Calculated properties

At the binary-encounter-Bethe (BEB) theory on G0W0 levels//ωB97X-D3(BJ) level, gaseous Si(SiH3)Cl (name: chloro(silyl)silicon) (remark: not checked against measurements) shows an electron-impact total ionization cross section (TICS) at 10 eV of 0.359 Å², an electron-impact total ionization cross section (TICS) at 12 eV of 0.908 Å², an electron-impact total ionization cross section (TICS) at 15 eV of 2.81 Å², an electron-impact total ionization cross section (TICS) at 20 eV of 5.99 Å², an electron-impact total ionization cross section (TICS) at 30 eV of 9.84 Å² and an electron-impact total ionization cross section (TICS) at 50 eV of 12.1 Å².
According to binary-encounter-Bethe (BEB) theory on G0W0 levels//ωB97X-D3(BJ), gaseous GeEtCl2 (name: dichloro(ethyl)germanium) (remark: not checked against measurements) has an electron-impact total ionization cross section (TICS) at 10 eV of 0.126 Å², an electron-impact total ionization cross section (TICS) at 12 eV of 0.507 Å², an electron-impact total ionization cross section (TICS) at 15 eV of 2.54 Å², an electron-impact total ionization cross section (TICS) at 20 eV of 6.54 Å², an electron-impact total ionization cross section (TICS) at 30 eV of 11.9 Å² and an electron-impact total ionization cross section (TICS) at 50 eV of 15.9 Å².